Simulation summary

Task: estimate the HSE06 ΔSCF on r2SCAN+rVV10 geometries result for a surface Zr atom (bonded to 6 O, and to F of the adsorbate; 0.8 Å below the adsorbate-free surface's top heavy atom; one of 2 alike) beside reacted CF2 (split into CF (on O and Zr) and F (on Zr)) on bare monoclinic ZrO2(-111) (coverage 0.75 per nm²) (remark: its lab check passed, but had no case like this; its calibration, in a metal, may not carry over; other products may be lower; less sure for a transition metal in a compound).
Answer: core-level Zr 3d5/2 binding energy (from the vacuum level of the adsorbate-free surface, calibrated to one measured line) 186.76 eV